Compound, Space group, Case, Functional, Result
LaF3, P63cm, "(10-10) surface, ending in F over LaF, F and LaF3", r²SCAN, bulk CBM minus lowest unoccupied surface-state energy 0.27 eV; direction-averaged surface stress (tensile positive) 1.3 N/m
brannerite-type MnV2O6(10-1), "C2/m, monoclinic", O termination above O and VO, r2SCAN+U, surface energy σ 0.56 J m-2
Ga2AlSb3, I-4m2, "(100) surface, ending in Ga2AlSb3 over Ga2AlSb3, from the bulk band edges", r2SCAN+rVV10, electron affinity (EA) 3.95 eV
Ge2ON2, "Cmc21, orthorhombic", "oxygen-on-nitrogen antisite defect, in equilibrium with the host's decomposition products", r2SCAN with HSE06 band edges, energy of defect formation with the Fermi level at the gap centre 0.45 eV
Mn3TeS8, "R-3m, rhombohedral", -, r2SCAN+rVV10, E_exf per unit area 19.3 meV Å⁻²; energy per atom required to isolate a layer from the bulk 67 meV per atom; exfoliation energy for a more favorable stacking order 20.3 meV Å⁻²
alpha-LaB3O6(110), -, "O termination above O and B, from the bulk band edges", HSE, electron affinity (EA) 1.13 eV
ordered In1.75Ga0.25O3(21-1), "C2/c, monoclinic", 3 O termination above 2 O, r²SCAN, surface energy σ 0.97 J m-2
SrBiTaO6(0001), "P-31c, trigonal", "half a plane of Sr termination above 3 O, from the bulk band edges", HSE, IP 6.41 eV